compound	space group	case	functional	remark	result
β-Ga2O3	C2/m	N on O's site next to a vacancy of Ga, on the Ga site with 4 O neighbours at a mean 1.84 Å and the O site with 3 Ga neighbours at a mean 1.87 Å, net spin 1 μB at charge +1 and 2 μB at charge 0, in a metastable form at charge +1	HSE06 + one-dimensional multiphonon theory	it has rearranged away from the named sites; the same atoms are lower as another defect; one charge is never the lowest (negative U); one vibration describes it poorly; the host also self-traps holes; such values missed their lab check badly, and real capture can be far faster	direct non-radiative multiphonon capture cross-section for holes at 300 K, defect initially in charge state 0 7.6e-18 cm²; direct non-radiative multiphonon capture cross-section for holes at 150 K, defect initially in charge state 0 7.4e-18 cm²; direct non-radiative multiphonon capture cross-section for holes at 450 K, defect initially in charge state 0 1e-17 cm²; direct multiphonon hole capture coefficient at 300 K for the defect in charge state 0 4.6e-11 cm³/s; thermal activation energy of σp near 300 K, hole capture by the defect in charge state 0 0.01 eV
α-Al2O3	R-3c, No. 167	oxygen vacancy next to nitrogen substituting for oxygen, spin state with total moment 1 μB for defect charge 0 and 0 μB for defect charge -1	r2SCAN + one-dimensional multiphonon theory with HSE06 coupling	such values missed their lab check badly, and real capture can be far faster	direct MPE electron capture cross section at 300 K (initial charge 0) 4.9e-18 cm²
ZrHfO4	Pc, No. 7	oxygen vacancy next to silicon substituting for hafnium, O position, neighbour shell 2 Hf + 1 Zr averaging 2.11 Å, spin moment 0 μB at q = +2, 1 μB at q = +1	HISS + one-dimensional multiphonon theory with HSE06 coupling	one charge is never the lowest (negative U); from an extrapolated curve; near or past the s-wave limit, so it only shows fast capture; such values missed their lab check badly, and real capture can be far faster	direct MPE electron capture cross section at 300 K (initial charge +2) 2.8e-13 cm²
AlN	-	rhenium substituting for aluminum, spin state with total moment 1 μB for defect charge +3 and 2 μB for defect charge +2	HSE06 + one-dimensional multiphonon theory	other routes probably dominate; the repulsion is overstated; such values missed their lab check badly, and real capture can be far faster	direct non-radiative multiphonon capture cross-section for holes at 300 K, defect initially in charge state +2 2.2e-24 cm²; direct non-radiative multiphonon capture cross-section for holes at 450 K, defect initially in charge state +2 1.1e-23 cm²; direct multiphonon hole capture coefficient at 300 K for the defect in charge state +2 2e-17 cm³/s; thermal activation energy of σp near 300 K, hole capture by the defect in charge state +2 0.12 eV